Computed values

formula	symmetry	case	theory	remark	result
MoPt2-type Pt2V	-	-1% (001) biaxial strain	PBEsol	without LO-TO splitting	maximum zone-center phonon frequency (no LO-TO splitting) 247 cm^-1
tetragonal Fe2Ba3S6	I4/mmm, No. 139	-	optB88-vdW	not the ground state	magnetic moment per atom 0.79 μB per atom
Zr2ScFe3Pt6	C2/m	-	r2SCAN	-	electronic DOS in a window of about ±0.4 eV centered on the Fermi energy 0.423 states/eV per atom; spin polarisation near the Fermi level -62.19 %; maximum phonon frequency at Γ (simulation cell) 262.4 cm^-1; maximum site-projected spin moment 2.808 μB; excess enthalpy over a mechanical mixture of P4/mmm ScFePt2 and P4/mmm ZrFePt2 -7.904 meV per atom
orthorhombic GaScY2N4	Pmmm, No. 47	-	HSE06	-	average volume per atom 12.7 Å³/atom